First-principles data

DFT (r2SCAN) run on tetragonal La₃TiIn₁₂ (space group P4/mmm) finished: average atomic basin volume of lanthanum from Bader analysis = 23.6 Å3, average atomic basin volume of titanium from Bader analysis = 15.0 Å3, average atomic basin volume of indium from Bader analysis = 27.1 Å3
DFT (r2SCAN) run on tetragonal PaFeAsN (space group P4/nmm) finished: electric field gradient V_zz at N = 0.39 ×10²¹ V/m², EFG asymmetry (N) = 0.00, N quadrupolar coupling magnitude = 0.191 MHz, highest nuclear quadrupole resonance frequency of nitrogen = 0.143 MHz